Simulation summary

1. the reaction CHCHC(CHC)CHCH* → CHCHC(CHC)CHC* + H* on Co(0001): rev-vdW-DF2 (remark: this method missed its lab check) transition-state energy relative to the adsorbed reactant 0.48 eV
2. reaction RhCl(CO)2(g) + Si2Cl6(g) → Rh(SiCl3)(CO)2(g) + SiCl4(g): ωB97X-D3(BJ) entropy of reaction at 298 K and 1 bar -11.8 J/(mol K), ZPE contribution to the enthalpy of reaction -0.4 kJ/mol